Calculated properties

CrMo2N4Ru [P-3m1, no. 164] | BLYP | formation energy -0.3 eV per atom
Se4WZn [P2/c, no. 13] | r2SCAN (remark: doubtful: it includes the strain energy of another functional's geometry) | formation energy -0.3 eV per atom
O8Si3Sr2 [C2/m, no. 12] | HSE06+BSE | reflectivity R(λ = 589 nm) 9.000 % | n(589 nm) 1.857
N6Sr [P21/m, no. 11] | PBEsol | average electron effective mass 1.54 m0